HSE06 on r2SCAN geometries predicts that an O atom (bonded to 1 In and 2 Ga; 3.39 Å from the defect) at an O vacancy (charge 0; the missing O was bonded to 1 In, 1 Ga and 2 Zn; nearest metals Ga at 1.7 Å, Zn at 1.7 Å, In at 2.6 Å, Zn at 2.8 Å and Ga at 3.7 Å) in amorphous InGaZnO₄ quenched at 3 K/ps (remark: such values missed their lab check; a learned potential made the glass) has a C_Q (e²qQ/h) of ¹⁷O of 5.41 MHz.